Simulation summary

| crystal | system | theory | remark | intensity-weighted band center in the harmonic approximation [cm^-1] |
|---|---|---|---|---|
| α-cristobalite SiO2(101) with 4.9 single silanols per nm² | band of the antisymmetric C-H stretch of CH3 bonded to N (the lower in wavenumber of 2 such; 5 modes per cell) at the reacting site after the step La-O-H* + Hf(NMe2)4 → La-O-Hf(NMe2)3* + HNMe2 (earlier: LaCp3 binds at O-H and loses Cp as CpH, then H2O replaces the grafted group's Cp with OH, releasing CpH (twice)), 1.6 nm² cell | DFT-PBEsol | such values missed their lab check in r2SCAN+rVV10; another conformer than in r2SCAN+rVV10; other bonds also changed, which the equation doesn't show; the product may have lower forms | 2901 |